{"compound": "ScLaPt₂Al₂", "space_group": "P3̄m1", "system": "at a pressure of 12 GPa", "method": "DFT (PBEsol)", "volume [Å^3/atom]": 18}